Calculations on the (0001) face of CuAmO₂ (copper americium oxide) (space group P6₃/mmc) with r2SCAN+U (remark: may be polar) yield a surface energy of 0.94 J/m2.

Calculations on the (130) face of Ba₂AuP (barium gold phosphide) (space group Cmcm) with r2SCAN+rVV10 yield a surface energy of 0.61 J/m2.

With r2SCAN+rVV10, we obtain for Cd₄InGaAs₂S₄(010) surface (space group Cm) a surface energy of 0.57 J/m2.

With HSE06, we obtain for AlSi₃C₃N (space group P3m1) a computed band gap of 3.15 eV.